Calculated properties

rev-vdW-DF2 gives an additional CO on Mo(110) already covered with 10.7 CO/nm² (1.12 nm² cell) a shortest C–Mo bond length between adsorbate and surface of 2.03 Å and a d_C–O of the adsorbed species of 1.16 Å.